Simulation summary

At the GGA-PBEsol level, Ga4ZnP4S (No. 160) (+1.5% biaxial strain in the (11-20) plane) (remark: without LO-TO splitting) shows a highest-frequency Γ mode without LO–TO splitting of 368 cm-1.